Simulation summary

[DD-r²SCAN] α-Al2O3, interstitial cobalt atom (Co_i), lowest formation energy configuration for each q (remark: not checked against measurements): transition level ε(+3/+2) measured from the VBM = 2.52 eV, pressure coefficient of the (+3/+2) transition level relative to the valence band maximum = -1 meV/GPa, pressure derivative of the (+3/+2) level depth below the conduction-band minimum = 51 meV/GPa
[r²SCAN] W, substitutional lithium impurity (Li_W) (remark: the same calculation in PBEsol missed its lab check): V_rel = -3.0 Å³, slope of the defect formation energy versus biaxial strain in the (110) plane (tensile positive) = 70 meV/%, ∂E_form/∂ε for [100] uniaxial loading with free lateral relaxation, tensile strain positive = 28 meV/%
[PBE0-D3(BJ)] gas-phase reaction TiEt(NMe2)3 → TiH(NMe2)3 + C2H4 (remark: not checked against measurements): Δ‡H at 298 K (one step) = 159.9 kJ/mol, entropy of activation at 298 K and 1 bar (one step) = -13 J/(mol K)
[r²SCAN] interstitial Ru in OH-containing a-SiO2 at one OH group per six Si, charge q = 0, average of all cells (remark: the glass is a bond-switching model): Bader charge of Ru at the transition state of migration = 0.57 e, total magnetic moment at the transition state of migration = 1.3 μ_B, minimum Ru–neighbour separation at the saddle point of the migration path = 1.74 angstrom, strain energy of the amorphous host at the migration saddle point = 4.63 eV
[PBEsol on r²SCAN geometries] MoSi2 in I4/mmm, neutral silicon vacancy (V_Si), rich conditions defined by equilibrium with the elemental solids or by vacancy formation energies falling to zero, other intermetallic or compound phases disregarded (remark: not checked against measurements; may not be converged with the cell's size): Mo-rich formation energy = 1.70 eV, Si-rich formation energy = 2.60 eV
[transition-state theory on r²SCAN+rVV10] bare TiN(100) slab, reaction MoCl5 → MoCl4* + Cl* at a full inhibitor layer of butanethiol (bound by BuSH → C4H9S* + ½ H2; 5.6 per nm²), 1.78 nm² supercell, gas pressure 10 Pa (remark: not checked against measurements; from a constrained structure, not a true saddle; other bonds change too; the inhibitors move aside, over an unknown barrier; the reference layer relaxed to a lower form; the top may be a constrained point on the way into the layer; with estimated vibrations): base-10 logarithm of the reverse rate coefficient in s⁻¹ at 400 °C = -0.4
[PBEsol] perfect crystal of fcc Ir, pulled normal to (111) at 0 K with the lateral lattice held and no shear, in its smallest cell, which allows no slip (remark: not checked against measurements): ideal tensile strength (maximum normal stress) = 56.1 GPa
[optB88-vdW//r²SCAN+rVV10] amorphous SiO2 surface with an OH density of 4.1 nm⁻², reaction Mo(CO)6 → Mo(CO)5* + CO at a full inhibitor layer of HCOOH (bound by HCOOH + OH* → CHO2* + H2O; 4.1 per nm²), 1.45 nm² surface unit cell (remark: not checked against measurements; an unconfirmed saddle; one patch of a glass that a learned potential made; the slab has a lower form): saddle-point energy relative to the isolated reactants = 0.71 eV, ΔE‡ (from the adsorbed state) = 1.41 eV, E_TS(inhibited) − E_TS(uninhibited), each at its best site = 0.57 eV
[r²SCAN-D4/SMD//B3LYP-D4] aqueous cleavage of the Si-Cl bond of Si(OSiH3)2(OH)-Cl (a cluster model of SiO2 with leftover Cl) by F⁻, extra explicit waters: 3, etchant: 1 M, mechanism: direct (no adduct), path: alternative to the lowest found (remark: this method missed its lab check): activation free energy at 25 °C (largest rise from the reactants or any earlier minimum) = 35.0 kJ/mol
[r²SCAN with HSE06 band edges] ZrO2 in P42/nmc, interstitial argon atom (Ar_i), atoms exchanged with reservoirs of the pure elements (remark: a lower state may be missing; not checked against measurements): formation energy for E_F in the middle of the band gap = 7.45 eV, favored charge state for the Fermi level at the gap center = 0.00 e
[harmonic transition-state theory on r²SCAN+rVV10//rev-vdW-DF2] loss of one H atom from adsorbed CH3CC to the Al/Rh-terminated RhAl(110) surface, leaving CH2CC* and H* (remark: the same calculation in rev-vdW-DF2 missed its lab check on barriers): log10(k_1/s⁻¹), forward step, T = 200 °C = 1.1, log10(k_1/s⁻¹), forward step, T = 300 °C = 3.1, log10(k_1/s⁻¹), forward step, T = 400 °C = 4.6, lg(k_rev/s⁻¹) at 300 °C, site-normalised, unit coverages = 5.7
[B2GP-PLYP-D3(BJ)//ωB97X-D3(BJ)] electron-impact dissociative attachment of ZrCl3(OAc) gas forming ZrCl2(OAc) and Cl⁻ (remark: not checked against measurements): thermodynamic threshold energy at 0 K = 1.27 eV
[r²SCAN] bixbyite In2O3 in Ia-3, vanadium on the indium site, Wyckoff position 24d, coordinated by 6 O at an average distance of 2.19 Å: number of unpaired electrons in the +2 charge state = 0.0, number of unpaired electrons in the +1 charge state = 1
[r²SCAN] beta-Ga2O3, aluminum–oxygen defect pair (Al_Ga–O_i), charge 0, on the Ga site with 6 O at 1.94 to 2.07 Å and the O site with 3 Ga at 1.84 to 1.94 Å, atom: O with 1 O at 1.46 Å, 1 Al at 1.84 Å and 1 Ga at 1.87 Å, bonded to the defect's own O: ground-state partial charge on oxygen from Bader analysis = -0.83 e, change in O Bader charge relative to the perfect crystal = 0.47 e
[r²SCAN on r²SCAN+rVV10 geometries] OSG (SiCOH) with a Si-CH2-Si to Si-O-Si ratio of 1:3 (Si32C16O48H32 cell), reaction Si-O + HCl → Si-Cl + H-O of one molecule with one Si-O bond, one 1.63 Å bond chosen for a low-energy final state, first coordination shell 3 O + 1 C around the attacked Si and 2 Si around the leaving O, whose bond angle is 148° (remark: not checked against measurements; the glass is a bond-switching model): reactant complex energy with respect to the isolated molecule and the empty glass = 0.09 eV
[ωB97M-V//ωB97X-D3(BJ)] gaseous SiHFI⁺, cation of: fluoroiodosilyl radical: spin multiplicity of the lowest electronic state = 1